{"compound": "YFeO3", "space_group": "R3c", "method": "PBEsol+U", "largest spin moment on one atom [μB]": 3.829}
{"compound": "PbSi3", "space_group": "P2/m", "method": "revTPSS", "density of states within about 0.2 eV of the Fermi level [states/eV per atom]": 0.103}
{"compound": "SiC", "space_group": "R-3m", "system": "-0.8% uniaxial strain along [11-20]", "method": "GFN1-xTB (tight binding)", "energy relative to the unstrained cell [meV/atom]": 0.776, "uniaxial stress, positive in tension [GPa]": -2.659}
{"compound": "Hf3GeO8", "space_group": "Pmm2", "method": "MACE-MPA-0 (machine-learned potential)", "formation energy [eV per atom]": -3.12}